formula & case & method & remark & result \\
\hline
SiO$_{2}$ (amorphous, ordinary density, from bond switching) & one CH4 molecule, single-cell bottleneck in a ring containing 8 silicon and 8 oxygen atoms, center-to-nearest-atom distance 2.13 Å in the pristine glass, closest approach 2.18 Å between H and O & r2SCAN+rVV10 & not checked against measurements; the glass is a bond-switching model & percolation barrier for permeation through the glass, measured from the free gas 1.35 eV; activation energy for diffusion, from the most stable site to the top of the easiest path through the glass 1.66 eV; ZPVE contribution to the permeation energy barrier 0.14 eV \\
hydrogenated amorphous silicon carbide (SiC:H) with 42% H (modelled as Si40C44H60) & one Ne atom, at one cell's bottleneck, centred 1.37 Å from the nearest atom of the undisturbed glass, closest contact Ne to H 2.03 Å & r2SCAN on r2SCAN+rVV10 geometries & not checked against measurements; the glass is a bond-switching model & percolation barrier for permeation through the glass, measured from the free gas 0.46 eV; activation energy for diffusion, from the most stable site to the top of the easiest path through the glass 0.50 eV \\
organosilicate glass (SiCOH) with two methyl groups to three Si (modelled as Si27C18O45H54) & one NO molecule, at one cell's bottleneck, centred 1.58 Å from the nearest atom of the undisturbed glass, closest contact O to H 2.47 Å & PBE0-D3(BJ) on r2SCAN+rVV10 geometries & not checked against measurements; the glass is a bond-switching model; the search can miss sites where the gas takes an electron or reacts & percolation barrier for permeation through the glass, measured from the free gas 0.17 eV; activation energy for diffusion, from the most stable site to the top of the easiest path through the glass 0.43 eV \\
F-doped silicon oxide (SiOF) with 7 at.% F (amorphous Si$_{36}$F$_{8}$O$_{68}$ model) & one H2 molecule, passing through the bottleneck of one cell (ring of 8 Si and 8 O), centred 1.83 Å from the nearest atom of the undeformed glass, tightest contact H to F at 2.09 Å & PBE0-D3(BJ) on r2SCAN+rVV10 geometries & not checked against measurements; the glass is a bond-switching model & percolation barrier for permeation through the glass, measured from the free gas 0.38 eV; activation energy for diffusion, from the most stable site to the top of the easiest path through the glass 0.52 eV \\
Si$_{4}$O$_{5}$N$_{2}$ in non-crystalline form & one NH3 molecule & rev-vdW-DF2 on r2SCAN+rVV10 geometries & not checked against measurements; a learned potential made the glass; in some cells a lower path may be missing, or one of the path's saddles is unconfirmed, so the barrier may be too low & median permeation activation energy E$_{P}$ (5 cells, maximum along the most favorable pathway through the glass, measured from the free gas) 0.94 eV; median E$_{a}$ for diffusion (highest transition state on the easiest route through the glass vs. the most stable site, n = 5 cells) 2.18 eV \\
BPSG dielectric containing three boron and two phosphorus atoms per 14 silicon atoms (represented by Si$_{28}$B$_{6}$P$_{4}$O$_{75}$) & one CO2 molecule, at one cell's bottleneck, in a ring of 5 Si, 1 B, 1 P and 7 O atoms, centred 2.19 Å from the nearest atom of the undisturbed glass, closest contact O to B 2.41 Å & rev-vdW-DF2 on r2SCAN+rVV10 geometries & not checked against measurements; the glass is a bond-switching model & percolation barrier for permeation through the glass, measured from the free gas 0.64 eV; activation energy for diffusion, from the most stable site to the top of the easiest path through the glass 1.01 eV \\
H-free a-SiO_xC_y with 9 at.% C (cell composition Si$_{42}$C$_{10}$O$_{64}$) & one NO molecule & r2SCAN on r2SCAN+rVV10 geometries & not checked against measurements; the glass is a bond-switching model; the search can miss sites where the gas takes an electron or reacts; in some cells what the saddle joins is unconfirmed, or the top is approximate, as no saddle converged, or the barrier is only a lower bound for its path & median permeation activation energy E$_{P}$ (5 cells, maximum along the most favorable pathway through the glass, measured from the free gas) 0.51 eV; median E$_{a}$ for diffusion (highest transition state on the easiest route through the glass vs. the most stable site, n = 5 cells) 0.65 eV \\
amorphous SiOCN (hydrogen content 11 at.%, cell composition Si$_{40}$O$_{40}$N$_{18}$C$_{10}$H$_{14}$) & one CO molecule, at one cell's bottleneck, in a ring of 8 Si, 1 C, 2 N and 5 O atoms, centred 2.18 Å from the nearest atom of the undisturbed glass, closest contact C to H 2.36 Å & r2SCAN+rVV10 & not checked against measurements; the glass is a bond-switching model; for the intact gas, which may also react with the glass & percolation barrier for permeation through the glass, measured from the free gas 0.21 eV; activation energy for diffusion, from the most stable site to the top of the easiest path through the glass 0.53 eV; ZPVE contribution to the permeation energy barrier 0.05 eV \\
Si$_{2}$N$_{2}$O in non-crystalline form & one N2 molecule & r2SCAN on r2SCAN+rVV10 geometries & not checked against measurements; a learned potential made the glass; for the intact gas, which may also react with the glass & median permeation activation energy E$_{P}$ (5 cells, maximum along the most favorable pathway through the glass, measured from the free gas) 4.74 eV; median E$_{a}$ for diffusion (highest transition state on the easiest route through the glass vs. the most stable site, n = 5 cells) 3.82 eV \\
Si$_{30}$C$_{10}$O$_{55}$H$_{30}$ supercell representing OSG (SiCOH) with 1 terminal methyl per 3 Si & one triplet O2 molecule & rev-vdW-DF2 on r2SCAN+rVV10 geometries & not checked against measurements; the glass is a bond-switching model; the search can miss sites where the gas takes an electron or reacts; in some cells what the saddle joins is unconfirmed, or the top is approximate, as no saddle converged & median permeation activation energy E$_{P}$ (5 cells, maximum along the most favorable pathway through the glass, measured from the free gas) 0.36 eV; median E$_{a}$ for diffusion (highest transition state on the easiest route through the glass vs. the most stable site, n = 5 cells) 0.57 eV \\
amorphous AlN & one Kr atom, at one cell's bottleneck, in a ring of 5 Al and 5 N atoms, centred 1.48 Å from the nearest atom of the undisturbed glass, closest contact Kr to Al 2.50 Å & r2SCAN on r2SCAN+rVV10 geometries & not checked against measurements; a learned potential made the glass; bonds of the glass change; a lower path may be missing & percolation barrier for permeation through the glass, measured from the free gas 8.92 eV; activation energy for diffusion, from the most stable site to the top of the easiest path through the glass 6.05 eV \\
Si$_{22}$C$_{22}$O$_{33}$H$_{66}$ supercell representing low-k OSG (SiCOH) with one terminal methyl per Si & one CO molecule, at the bottleneck in one periodic cell, closest contact 2.34 Å between O of the gas and H of the glass, opening centred 1.76 Å from the nearest atom of the undisturbed structure & rev-vdW-DF2 on r2SCAN+rVV10 geometries & not checked against measurements; the glass is a bond-switching model & percolation barrier for permeation through the glass, measured from the free gas 0.22 eV; activation energy for diffusion, from the most stable site to the top of the easiest path through the glass 0.46 eV \\